Simulation summary

compound  case  method  remark  oxygen K-edge photoabsorption onset (defined by σ reaching 0.25 Mb) [eV]  centre of gravity of the oxygen K-edge X-ray absorption spectrum over 528–548 eV [eV]  O K-edge XAS peak position (1st of 4 peaks) [eV]  energy of the 2nd of 4 maxima in the oxygen K-edge X-ray absorption spectrum [eV]  energy of the 3rd of 4 peaks in the O K-edge XAS spectrum [eV]  O K-edge NEXAFS peak position (4th of 4) [eV]
InGaZnO<sub>4</sub> in the amorphous state  O atom (neighbours Ga at 1.89 Å (which has 6 O), In at 2.11 Å (5 O), In at 2.26 Å (4 O); 2.88 Å from the defect) at an O vacancy (charge 0; the missing O was bonded to 2 In and 1 Ga; nearest metals Ga at 1.7 Å, In at 1.9 Å, In at 2.7 Å, In at 3.5 Å and In at 3.6 Å), spectral broadening 1 eV, measured ZnO peak used as the energy calibration standard  r2SCAN with half a core hole  such values missed their lab check; a learned potential made the glass  530.73  538.49  531.9  534.7  538.2  540.4